Computed values

Crystal & Symmetry & Functional & Volume per atom [Å³/atom] \\
\hline
Sr$_2$Zn$_2$BiAsF$_2$ & Imma & GGA-PBEsol & 20.5 \\